First-principles data

| crystal | space group | case | method | remark | result |
|---|---|---|---|---|---|
| bare Mo(110) | - | ordered monolayer of the phosphonic acid C18H39O3P (R-PO(OH)2 → RPO3H* + ½ H2, R = octadecyl), 4.77 molecules per nm², 1 per cell | BEEF-vdW on rev-vdW-DF2 geometries | not checked against measurements | monolayer formation energy per molecule from the uncoated substrate and the vapor (negative values favorable) -3.53 eV; work function of the surface without the monolayer 4.79 eV |
| Ti monomer on bare GaN(10-10) | - | - | rev-vdW-DF2 | the same calculation in r2SCAN+rVV10 missed its lab check on metal adatoms; the adatom is metastable, as it's lower once it enters or rearranges the surface | atomic adsorption energy with respect to the isolated atom (negative means binding) -4.852 eV |
| gaseous BiOF | - | name: fluorooxobismuth | ωB97M-V//ωB97X-D3(BJ) | - | bismuth 6p content of the orbital containing the added electron in the relaxed negative ion 72 %; oxygen 2p content of the orbital containing the added electron in the relaxed negative ion 22 %; rms radius of the added electron's orbital at the anion equilibrium geometry 2.0 Å |
| thermal ALD of Al3Ti on Al-terminated Al3Ti(110) using Ti(N(CH3)2)4 followed by Al(C2H5)3 | - | doses: 10 Pa for 2 s then 100 Pa for 10 s, with 5 s purges | a mean-field microkinetic model on rev-vdW-DF2 (worse than guessing on published processes) | this model missed its lab check; the model has no sink for the precursor's carbon, so any that stays limits growth; saturation is unsure, as dense layers rebuild the surface; the cycles deposit an excess of the co-reactant's metal, with solid C favoured; the co-reactant alone keeps depositing its own metal | net Al GPC at 400 °C 4.8 atoms/nm²; net Ti GPC at 400 °C 0.00 atoms/nm² |
| the reaction SiHI* → SiI* + H* on Si-terminated PtSi(011) (axes b < a < c) | - | - | harmonic transition-state theory on optB88-vdW//rev-vdW-DF2 | the same calculation in rev-vdW-DF2 missed its lab check on barriers | log10(kf/s⁻¹) at 200 °C 8.9; log10(kf/s⁻¹) at 300 °C 9.6; log10(kf/s⁻¹) at 400 °C 10.1; log10(k_rev/s⁻¹) at 300 °C, per site at unit coverages 5.7 |
| adsorbed Al(C2H5)2Cl on Al/Ir-terminated IrAl(110) | - | - | detailed balance with unit sticking on optB88-vdW//rev-vdW-DF2 | the same calculation in rev-vdW-DF2 missed its lab check on binding energies | log10(k_des/s⁻¹) at 200 °C -2.4; log10(k_des/s⁻¹) at 300 °C 1.3; log10(k_des/s⁻¹) at 400 °C 3.9 |
| CHC(CH)NCH(ads) on CoSi2(111) with Si termination | - | - | RPBE//rev-vdW-DF2 | the same calculation in rev-vdW-DF2 missed its lab check | E_f [CH4(g)/NH3(g)/H2(g) reference] 7.46 eV |
| NH3 adsorbed on Rh(111) with an Cl precoverage of 6.0 nm⁻² | - | surface cell area 1.01 nm² | r2SCAN+rVV10//rev-vdW-DF2 | the same calculation in rev-vdW-DF2 missed its lab check on clean surfaces; the slab's lower magnetic state isn't used | energy of adsorption (negative = exothermic) -1.53 eV; change in adsorption energy relative to the clean surface (positive = weaker binding) -0.28 eV |
| the gas-phase ion-pair formation e⁻ + Ir(C5Me5)(CO) → Ir(C5Me5)⁻ + CO⁺ + e⁻ | - | - | B2GP-PLYP-D3(BJ)//ωB97X-D3(BJ) | not checked against measurements; a ground state's spin is unsure | 0 K thermochemical threshold energy 16.26 eV |
| [In(C3H4N2)(H2O)5]³⁺ in aqueous solution | - | octahedral, singlet, ligand bound by 1 ring N, protonated at ring N; ligand, in any protonation state: pyrazole | ωB97M-V/SMD//B3LYP-D4 with 12 explicit outer waters | - | total IAO charge of the explicit outer hydration shell 0.82 e |
| CH3NCH2 adsorbate on Al-terminated γ-TiAl (110) | - | - | detailed balance with unit sticking on optB88-vdW//rev-vdW-DF2 | the same calculation in rev-vdW-DF2 missed its lab check on binding energies | log10(k_des/s⁻¹) at 200 °C 2.4; log10(k_des/s⁻¹) at 300 °C 5.1; log10(k_des/s⁻¹) at 400 °C 7.0 |
| zinc-blende GeSi | F-43m | Gd on Ge's site, with the pure elements as reservoirs | r2SCAN with HSE06 band edges | not converged with the cell's size; the guest's 4f shell is frozen; not checked against measurements | defect formation enthalpy with the Fermi energy at midgap 2.22 eV; favoured charge state with the Fermi energy at the middle of the band gap -1 e |
| gas-phase dissociative electron attachment e⁻ + EtPO3H2 → CH3CH2P(O)OH + OH⁻ | - | parent molecule: ethylphosphonic acid | PBE0-D3(BJ)//ωB97X-D3(BJ) | not checked against measurements | 0 K thermochemical threshold energy 3.35 eV |
| a-InGaZnO4 with OH coverage of 6.9 nm⁻² | - | C atom (bonded to 2 F, and to O and Ga of the surface) of intact adsorbed CF2, coverage 0.86 × 10¹⁴ cm⁻² | r2SCAN ΔSCF on r2SCAN+rVV10 geometries | not checked against measurements; one small patch, and a learned potential made the glass; the surface is metastable, as it has a lower form; a bond of the surface opens | carbon 1s core-electron binding energy shift (ΔCEBE) from C bonded to 2 F in gaseous CF2 -3.97 eV; initial-state contribution to the C 1s core-level shift relative to C bonded to 2 F in gas-phase CF2 -0.74 eV; electronic relaxation part of the carbon 1s XPS shift, referenced to C attached to 2 F in CF2 vapour -3.23 eV |
| MoCl5 on a tetragonal MoSi2(110) surface terminated by both Mo and Si atoms | - | - | detailed balance with unit sticking on optB88-vdW//rev-vdW-DF2 | the same calculation in rev-vdW-DF2 missed its lab check on binding energies | log10(k_des/s⁻¹) at 200 °C -41.6; log10(k_des/s⁻¹) at 300 °C -31.2; log10(k_des/s⁻¹) at 400 °C -23.8 |
| gas-phase dissociative electron attachment e⁻ + SiF4(PMe3) → SiF4⁻ + PMe3 | - | - | PBE0-D3(BJ)//ωB97X-D3(BJ) | not checked against measurements | 0 K thermochemical threshold energy 0.54 eV |